Task: estimate the SevenNet-l3i5 (machine-learned potential) result for a neutral Al-on-Pt antisite in Ti2PtAl3 [P63/mmc] (36-atom cell, from the pure elements).
Answer: formation energy 2.40 eV

Task: estimate the rVV10 result for a substitutional Nb impurity at the Hf site (Nb_Hf) in HfScTe4 [P2/m] (1/4 substitution).
Answer: density of states within about 0.4 eV of the Fermi level 0.388 states/eV per atom